{"formula": "LaCoBN", "sg": "P4/nmm", "case": "Al substituting for B, 1 in 8", "xc": "AM05", "average DOS within approximately ±0.4 eV of the Fermi level [states/eV per atom]": 0.369}
{"formula": "rhombohedral Sn7In6", "sg": "R-3m", "case": "(0001) slab, film thickness 10.1 Å", "xc": "TASK", "average DOS within approximately ±0.2 eV of the Fermi level [states/eV per atom]": 0.459}